Simulation summary

wurtzite GaN with Ca on 16.7% of the cation sites and Ti on 16.7% of the cation sites ((0001) film at 0% biaxial strain, one quasi-random Ga32Ca8Ti8N48 cell) was studied in r2SCAN+rVV10, where its mean bond length of Ca equals 2.279 Å.